DFT results

* Al5 Y3 (space group #63): DFT-r2SCAN volume-normalised absorption cross-section of a small spherical particle in water over 400–700 nm 17 μm²/μm³, volume-normalised absorption cross-section of a small spherical particle in water over 700–1350 nm 6.3 μm²/μm³
* Al1 Au1 Sr1 Zn2 (space group #44): DFT-r2SCAN volume-normalised absorption cross-section of a small spherical particle in water over 400–700 nm 21 μm²/μm³, volume-normalised absorption cross-section of a small spherical particle in water over 700–1350 nm 4.3 μm²/μm³
* Ba2 Ge1 Pd1 Rh1 (space group #129): DFT-r2SCAN volume-normalised absorption cross-section of a small spherical particle in water over 400–700 nm 18 μm²/μm³, volume-normalised absorption cross-section of a small spherical particle in water over 700–1350 nm 7.9 μm²/μm³
* C1 Sb1 Sc4 Si1 (space group #63): DFT-r2SCAN volume-normalised absorption cross-section of a small spherical particle in water over 400–700 nm 13 μm²/μm³, volume-normalised absorption cross-section of a small spherical particle in water over 700–1350 nm 6.1 μm²/μm³
* La1 Pt1 Sn1 (space group #189): DFT-r2SCAN volume-normalised absorption cross-section of a small spherical particle in water over 400–700 nm 13 μm²/μm³, volume-normalised absorption cross-section of a small spherical particle in water over 700–1350 nm 3.5 μm²/μm³
* C2 Mo1 Y1 (space group #62): DFT-r2SCAN volume-normalised absorption cross-section of a small spherical particle in water over 400–700 nm 14 μm²/μm³, volume-normalised absorption cross-section of a small spherical particle in water over 700–1350 nm 5.7 μm²/μm³
* Ni2 Sn3 Y3 (space group #63): DFT-r2SCAN volume-normalised absorption cross-section of a small spherical particle in water over 400–700 nm 16 μm²/μm³, volume-normalised absorption cross-section of a small spherical particle in water over 700–1350 nm 6.4 μm²/μm³
* Ge2 Mo3 V3 (space group #155): DFT-r2SCAN volume-normalised absorption cross-section of a small spherical particle in water over 400–700 nm 8.4 μm²/μm³, volume-normalised absorption cross-section of a small spherical particle in water over 700–1350 nm 3.0 μm²/μm³
* SrIr2Ga2B (space group P4/mmm): DFT-r2SCAN volume-normalised absorption cross-section of a small spherical particle in water over 400–700 nm 13 μm²/μm³, volume-normalised absorption cross-section of a small spherical particle in water over 700–1350 nm 6.2 μm²/μm³
* Ga7 La2 Ni1 (space group #99): DFT-r2SCAN volume-normalised absorption cross-section of a small spherical particle in water over 400–700 nm 13 μm²/μm³, volume-normalised absorption cross-section of a small spherical particle in water over 700–1350 nm 4.3 μm²/μm³
* La3 Mg1 Pd2 (space group #123): DFT-r2SCAN volume-normalised absorption cross-section of a small spherical particle in water over 400–700 nm 22 μm²/μm³, volume-normalised absorption cross-section of a small spherical particle in water over 700–1350 nm 7.8 μm²/μm³
* Cu1 Rh4 Ti5 (space group #123): DFT-r2SCAN volume-normalised absorption cross-section of a small spherical particle in water over 400–700 nm 12 μm²/μm³, volume-normalised absorption cross-section of a small spherical particle in water over 700–1350 nm 7.0 μm²/μm³
* C14 CeOs2 (space group P63/mmc): DFT-r2SCAN volume-normalised absorption cross-section of a small spherical particle in water over 400–700 nm 9.8 μm²/μm³, volume-normalised absorption cross-section of a small spherical particle in water over 700–1350 nm 3.1 μm²/μm³
* Ga1 Ni2 (space group #164): DFT-r2SCAN volume-normalised absorption cross-section of a small spherical particle in water over 400–700 nm 26 μm²/μm³, volume-normalised absorption cross-section of a small spherical particle in water over 700–1350 nm 5.4 μm²/μm³
* BaAu5Ga3 (space group Cmcm): DFT-r2SCAN volume-normalised absorption cross-section of a small spherical particle in water over 400–700 nm 21 μm²/μm³, volume-normalised absorption cross-section of a small spherical particle in water over 700–1350 nm 3.9 μm²/μm³
* Ir1 Mg1 Pt1 Ti1 (space group #119): DFT-r2SCAN volume-normalised absorption cross-section of a small spherical particle in water over 400–700 nm 12 μm²/μm³, volume-normalised absorption cross-section of a small spherical particle in water over 700–1350 nm 4.3 μm²/μm³
* Pd7 Sb2 Y1 (space group #139): DFT-r2SCAN volume-normalised absorption cross-section of a small spherical particle in water over 400–700 nm 16 μm²/μm³, volume-normalised absorption cross-section of a small spherical particle in water over 700–1350 nm 5.5 μm²/μm³
* Cu1 Pd2 (space group #194): DFT-r2SCAN volume-normalised absorption cross-section of a small spherical particle in water over 400–700 nm 17 μm²/μm³, volume-normalised absorption cross-section of a small spherical particle in water over 700–1350 nm 4.3 μm²/μm³
* Mg9 Sr3 Zn2 (space group #71): DFT-r2SCAN volume-normalised absorption cross-section of a small spherical particle in water over 400–700 nm 22 μm²/μm³, volume-normalised absorption cross-section of a small spherical particle in water over 700–1350 nm 3.8 μm²/μm³
* Co3 Pt1 Se8 (space group #12): r2SCAN+rVV10 volume-normalised absorption cross-section of a small spherical particle in water over 400–700 nm 15 μm²/μm³, volume-normalised absorption cross-section of a small spherical particle in water over 700–1350 nm 6.5 μm²/μm³
* Cu1 Ru5 Zr6 (space group #71): DFT-r2SCAN volume-normalised absorption cross-section of a small spherical particle in water over 400–700 nm 11 μm²/μm³, volume-normalised absorption cross-section of a small spherical particle in water over 700–1350 nm 4.8 μm²/μm³
* Nb3 Ru2 V1 (space group #65): DFT-r2SCAN volume-normalised absorption cross-section of a small spherical particle in water over 400–700 nm 8.9 μm²/μm³, volume-normalised absorption cross-section of a small spherical particle in water over 700–1350 nm 2.9 μm²/μm³
* C4 Ni1 Ti6 (space group #63): DFT-r2SCAN volume-normalised absorption cross-section of a small spherical particle in water over 400–700 nm 13 μm²/μm³, volume-normalised absorption cross-section of a small spherical particle in water over 700–1350 nm 6.1 μm²/μm³
* P1 Pd2 Pt4 Y2 (space group #139): DFT-r2SCAN volume-normalised absorption cross-section of a small spherical particle in water over 400–700 nm 18 μm²/μm³, volume-normalised absorption cross-section of a small spherical particle in water over 700–1350 nm 7.2 μm²/μm³